[PBE+D3(BJ)] Ag2CuSb (Pmn21), (010) surface, 10.3 Å film: density of states within about 0.2 eV of the Fermi level = 0.289 states/eV per atom
[r2SCAN meta-GGA] HfN (P63/mmc): density of states within about 0.2 eV of the Fermi level = 0.251 states/eV per atom